{"compound": "ScTa3O6", "space_group": "P63/mcm", "method": "r2SCAN", "magnetic moment per atom [μ_B/atom]": 0.00}
{"compound": "CaBe2O3", "space_group": "No. 189", "method": "HSE06", "volume per atom [A^3/atom]": 11.0}
{"compound": "TaW2", "space_group": "No. 123", "method": "r2SCAN", "shear modulus G [GPa]": 115, "Young's modulus (Y) [GPa]": 304}
{"compound": "Nb3BN (2-1-16)", "space_group": "No. 148", "method": "r2SCAN", "E_vac − EF [eV]": 3.88}
{"compound": "zinc-blende GeC", "space_group": "No. 216", "method": "r2SCAN+rVV10", "incompressibility [GPa]": 193}
{"compound": "YBeSi", "space_group": "No. 194", "method": "PBEsol", "ρ [g/cm3]": 4.10, "E_compound − E_competing phases [meV/atom]": -40, "DOS at the Fermi level [per eV per atom]": 0.46}
{"compound": "Ra8Hg4Sn3Bi", "space_group": "No. 123", "method": "r2SCAN", "superconducting gap variation over the Fermi surface (r2SCAN) [%]": 190, "clean-limit coherence length (r2SCAN) [nm]": 548, "intrinsic London penetration depth calculated with r²SCAN [nm]": 104, "λ × mean-squared phonon energy [meV²]": 16, "r2SCAN logarithmically averaged phonon energy ħω_log [meV]": 3.5}
{"compound": "K3SnBi2", "space_group": "No. 63", "method": "r2SCAN+rVV10", "volume per atom [A^3/atom]": 32.7}